DFT results

Formula & Space group & System & Method & Remark & Result \\
\hline
O$_{6}$RuSr$_{3}$ (10-11) & R-3 & outermost layer SrO, subsurface O & DFT (r2SCAN) & - & E$_{vac}$ − E$_{F}$ 3.61 eV \\
hafnon (hafnium(IV) silicate) & - & fluorine–hydrogen defect pair (F$_\text{O}$–H$_\text{i}$) & hybrid DFT (HSE06) & the host may rearrange around F_O–H_i(-2) & magnetic moment (q = -2) 0 Bohr magnetons \\
Ca5ZnO6 & C2/m & O vacancy, site 8j at 0.24 0.34 0.75 & hybrid DFT (HSE06) & - & charge-state transition level (+/2+) referenced to the VBM 2.86 eV; charge-state transition level (+/2+) under the CBM 2.28 eV; charge-state transition level (0/+) referenced to the VBM 3.38 eV; charge-state transition level (0/+) under the CBM 1.77 eV \\
HfNTa (101) & P4/nmm & outermost layer Hf, subsurface Ta & DFT (r2SCAN) & - & E$_{vac}$ − E$_{F}$ 4.20 eV \\
β-cadmium diphosphide & P4$_{3}$2$_{1}$2 & excess electron self-trapped as a small polaron & DFT (r2SCAN) & no self-trapped carrier was found & polaron self-trapping energy 0.00 eV \\
chalcopyrite zinc silicon diarsenide & I-42d & phosphorus on the silicon site (PSi) & r2SCAN with HSE06 band edges & - & zero-phonon line energy E$_{ZPL}$ for capture of a hole by the defect with charge 0 1.22 eV; Franck–Condon shift for hole capture at charge 0 0.18 eV; mean phonon energy ħω for hole capture at q = 0 28 meV; lower limit on the Huang–Rhys factor for hole capture by a center of charge 0 6.6; classical hole capture barrier (q = 0) 1.49 eV; PL band maximum ħω_max for radiative capture of a VBM hole in charge state 0 1.04 eV \\
lanthanum zinc titanate & P2$_{1}$/c & niobium on the titanium site (NbTi) & r2SCAN with HSE06 band edges & further charges may be stable & number of unpaired electrons per defect of charge +1 0.00; number of unpaired electrons per defect of charge 0 1 \\
In2TeSe4 & I4/m & As on Te's site & r2SCAN+rVV10 with HSE06 band edges & - & charge-state transition level (0/+) referenced to the VBM 0.63 eV; charge-state transition level (0/+) under the CBM 1.42 eV; charge-state transition level (−/0) referenced to the VBM 1.49 eV; charge-state transition level (−/0) under the CBM 0.56 eV \\